formula  case  functional  length of the newly formed Si-Cl bond in the product [Å]
Si(100)-(2×1), with one Br on each dimer atom  etch step (*Si)2(*SiBr)SiBr + Cl(g) → (*Si)2SiBrCl + *SiBr• (Cl• breaking the Si-Si dimer bond), 1.18 nm² cell  r2SCAN+rVV10  2.08